First-principles data

formula; system; functional; remark; log10 of the relative uptake rate on Ru(0001) versus InGaZnO4 at 150 °C; log10 of the relative uptake rate on Ru(0001) versus InGaZnO4 at 250 °C; log10 of the relative uptake rate on Ru(0001) versus InGaZnO4 at 350 °C
Ru(0001) (clean) vs. a-InGaZnO4 (6.9 OH nm⁻²); initial uptake of bis(ethylcyclopentadienyl)ruthenium with no inhibitor, p_precursor = 10 Pa; transition-state theory on rev-vdW-DF2//r2SCAN+rVV10 (no better than guessing on published processes); "this method missed its lab check on sticking probabilities; first steps on ideal surfaces, not a film's selectivity; one patch of a glass that a learned potential made; the slab has a lower form; this approach missed its lab check on selectivity; uptake on Ru(0001) may be too high"; 20.3; 16.4; 13.7